Calculated properties

formula & space group & theory & shear modulus of elasticity [GPa] & Young's modulus E [GPa] \\
\hline
LaMgAl$_{3}$ & No. 119 & r2SCAN & 42 & 103 \\
Ni$_{2}$Co(PO$_{4}$)$_{2}$ & No. 14 & r2SCAN+U & 61 & 154 \\
Si$_{2}$(CN$_{2}$)N$_{2}$ & No. 32 & r2SCAN+rVV10 & 39 & 97 \\
MnPt5P & P4/mmm & r2SCAN & 78 & 210 \\